Computed values

With DFT (PBEsol), we obtain for C lattice diffusion in face-centred cubic Ir (remark: the same calculation in r2SCAN missed its lab check) a migration barrier of interstitial C of 1.73 eV.